sinoite (disilicon dinitride oxide), silicon vacancy adjacent to fluorine on the oxygen site, charge -1, spin 1, about C1 symmetry, nucleus: Si with 1 O at 1.63 Å and 3 N at 1.69 to 1.74 Å, 1.69 Å from the atom with the most spin by PBEsol on HSE06 geometries → N↑ − N↓ in the atom's Voronoi cell 0.010 electrons
Si–O bond cleavage by aqueous OH⁻ at Si(OH)₂-O in the Si(OH)₂O(SiH₂O) ring (a cluster model of strained SiO₂), associative pathway, 3 additional explicit waters, etchant concentration 1 mol/L by LC-ωPBE-D3(BJ)/SMD//B3LYP-D4 (remark: this method missed its lab check) → free energy of the pre-reaction complex with respect to the isolated reactants at 25 °C -24.7 kJ mol⁻¹, free energy of intermediate 1 (adduct) at 25 °C with respect to the separated reactants 10.2 kJ mol⁻¹, ΔG of TS2 vs. separated reactants (H transfer, 25 °C) 15.6 kJ mol⁻¹, ΔG(IM2) relative to isolated reactants (adduct, T = 25 °C) 13.9 kJ mol⁻¹, relative Gibbs energy of intermediate 3 (adduct, 25 °C, separated reactants = 0) -49.0 kJ mol⁻¹, G(TS4) − G(separated reactants) for Si-O cleavage at 25 °C -44.4 kJ mol⁻¹
diamond cubic Si in Fd-3m, Cl on Si's site, charge +1, no free-carrier scattering, 1e20 defects/cm³ by r2SCAN + T-matrix and Boltzmann transport (remark: this method missed its lab check on dopants that give free carriers; rough, as its electronic state depends on the k-points; rough, as an atom is too loosely held to be harmonic; its structure depends on the supercell's size) → κL (300 K, defect mass perturbation only) 159 W/(m K), κL (300 K, defect IFC perturbation only) 59.6 W/(m K)
AlCl3 adsorbed on Cu(100), with half a layer of Cl in fourfold hollows (c(2×2)), coverage 0.99 per nm², intact by vdW-DF2 (remark: not checked against measurements; may include a relaxation of the slab itself; counts from the monomer, though the vapour can be largely dimers) → adsorption energy E_ads (negative = exothermic) -0.57 eV
alpha-quartz SiO2 in P3221, Zr on Si's site next to interstitial O, charge 0, atom: Zr with 5 O at 1.94 to 2.17 Å, part of the defect by PBEsol ΔSCF on r2SCAN geometries (remark: such values missed their lab check, which had only other elements) → Zr 3d binding energy minus that of zirconium substituting for silicon in charge state 0 0.00 eV
reaction 1/2 [NiCl2]2(g) + 6 SiH2I2(g) → NiSi2(s) + 3 SiI4(g) + SiCl2(g) + 6 H2(g) by RPBE//rev-vdW-DF2 (remark: this method missed its lab check, putting depositions too far uphill) → ΔE_elec of reaction -1.28 eV, ΔrG at 200 °C, pi = 1 bar for every gas -2.68 eV, ΔrG at 300 °C, pi = 1 bar for every gas -2.92 eV, ΔrG at 400 °C, pi = 1 bar for every gas -3.18 eV
Ti₂N (dititanium nitride) in P4₂/mnm, tin diffusion via vacancies, substituting for Ti, as a complex with a vacant Ti site by PBEsol on r2SCAN geometries (remark: the same calculation in r2SCAN missed its lab check) → activation energy of diffusion at a fixed vacancy concentration 1.05 eV
the reaction Al(CH3)3F* → Al(CH3)2F* + CH3* on Mo(321) by rev-vdW-DF2 (remark: this method missed its lab check; a bond is so stretched that an adsorbate may be little more than its pieces; the barrier may be far too high, as the path may not begin at the reactant's lowest pose; the path may not begin at the reactant's pose) → Ea from the adsorbed reactant 0.40 eV
InP (indium(III) phosphide), silicon on the indium site, ground-state structure at each charge state q by r²SCAN → relaxation volume for q = +1, EF at the VBM -15.5 Å3, relaxation volume ΔV_rel of the +1 charge state, Fermi energy at the conduction band edge -1.8 Å3, linear strain dependence of the formation energy under in-plane biaxial tension on (001), defect charge +1, Fermi level pinned at the valence band edge 60 meV/%, formation energy strain slope, uniaxial tension ∥ [110], q = +1, EF − E_VBM = 0 30 meV/%
Os (osmium) in P6₃/mmc, free-standing 1.53 nm diameter [2-1-10] nanowire, 36 atoms per unit cell, T = 300 K, transport along the wire axis by RPBE on rescaled r2SCAN geometries (remark: not checked against measurements) → ballistic electrical conductance for a chemical potential shift of -0.2 eV 32.3 G₀, ballistic electrical conductance for a chemical potential shift of -0.1 eV 34.1 G₀, ballistic electrical conductance for a chemical potential shift of +0.1 eV 32.9 G₀, ballistic electrical conductance for a chemical potential shift of +0.2 eV 28.5 G₀
the reaction SiH3CH3* → SiH2CH3* + H* on Si-terminated CoSi2(111) by harmonic transition-state theory on rev-vdW-DF2 (remark: this method missed its lab check on barriers) → decadic logarithm of the forward rate coefficient in s⁻¹ at 200 °C 8.0, decadic logarithm of the forward rate coefficient in s⁻¹ at 300 °C 8.7, decadic logarithm of the forward rate coefficient in s⁻¹ at 400 °C 9.1, log10 kb (s⁻¹ per site, unit coverages) at 300 °C 1.4, log10 γ at 300 °C, γ = reaction probability per gas-surface collision -3.9
4H-SiC(0001), with one H on each top Si atom, after adsorbing 2.0 O per nm², removal of one surface atom as Si(g), periodic surface cell, 0.98 nm² in area by rev-vdW-DF2//r2SCAN+rVV10 (remark: not checked against measurements; a rebuilt layer, which a real surface needn't reach; an upper bound; on the hexagonally stacked one of this polytype's two terraces) → ΔE_removal at the most favorable site found, with any ligands drawn from the surface 11.34 eV
missing O atom near the interface of noncrystalline SiO₂ with the β-Ga₂O₃(010) surface, 0.8 Å into the β-Ga2O3 from interface 1, total charge +1, reaction: H in the O vacancy → the vacancy + H on a nearby anion by HSE06 + transition-state theory with a kT/h prefactor (remark: one path at one site in one model; may include a change elsewhere in the stack; not checked against measurements) → log10(k_forward [s⁻¹]), ZPE included, at 125 °C -8.3, log10(k_forward [s⁻¹]), ZPE included, at 400 °C 0.6
InGaZnO₄ (IGZO) in P2/m, oxygen–gallium divacancy, no cation disorder, O site with first shell of 2 Ga + 2 Zn at mean distance 1.99 Å, net spin moment 2 μB in charge state +1 and 1 μB in charge state 0 by DD-r2SCAN (remark: one charge is never the lowest (negative U); such values missed their lab check) → vertical PL energy, conduction band electron captured by the defect at q = +1 1.21 eV, vertical optical transition energy for electron ionization at q = 0 3.63 eV, Eem for hole capture at q = 0 (vertical, if radiative) 0.45 eV, Franck-Condon photoionization energy for hole release from charge +1 2.87 eV
clean (112̄0)-oriented InN surface, reaction Sc (adatom) + In (top layer) → Sc (top layer) + In (adatom) (an adatom's exchange into the top layer), slab model with a 1.40 nm² lateral cell by r2SCAN+rVV10 (remark: not checked against measurements) → reaction energy ΔE -3.49 eV
6-atom aluminum cluster on oxygen-covered Ru(0001) (1/4 monolayer, hcp hollows, 2×2), non-reacted adsorption configuration by GGA-PBEsol (remark: the same calculation in r2SCAN+rVV10 missed its lab check; a larger cell may hold a lower, longer shape; rests on an intact structure that is metastable against reacting with the surface) → energy of the heaped or upright form less the flat-lying form 1.22 eV